Simulation summary

Within r2SCAN+rVV10, antipolar orthorhombic (Pbca) HfO2 with Ti on 6.25% of the cation sites (clamped to the polar phase's (001) plane at 0% biaxial strain, in its own lowest orientation, one quasi-random Hf30Ti2O64 cell) is found to have an effective coordination number of Ti of 6.5, a mean bond length of Ti of 2.044 Å, an effective coordination number of Hf of 6.9, a mean bond length of Hf of 2.131 Å, an effective coordination number of O of 3.4 and a mean bond length of O of 2.122 Å.
Within r2SCAN+rVV10, PbTiO3 crystallized in a perovskite lattice ((110) epitaxial film at a biaxial misfit strain of 0%, P1 phase) (remark: not checked against measurements) is found to have an effective coordination number of Ti of 4.9, a largest displacement of Ti from its ideal site of 0.30 Å and a largest displacement of O from its ideal site of 0.02 Å.
Within r2SCAN+rVV10, Ruddlesden-Popper Ba4Ti3O10 ((001) film at +2% biaxial strain, space group Fmm2) (remark: not checked against measurements) is found to have an effective coordination number of Ti of 4.9, a largest displacement of Ti from its ideal site of 0.22 Å and a largest displacement of O from its ideal site of 0.10 Å.
Within r2SCAN+rVV10, antipolar orthorhombic Pbca HfO2 with a titanium cation fraction of 12.5% (in-plane cell vectors of the polar phase's (111) plane scaled by +2% biaxial strain, own orientation of lowest energy, one special quasi-random Hf28Ti4O64 cell) is found to have an effective coordination number of Ti of 6.3, a mean bond length of Ti of 2.052 Å, an effective coordination number of Hf of 6.8, a mean bond length of Hf of 2.144 Å, an effective coordination number of O of 3.4 and a mean bond length of O of 2.129 Å.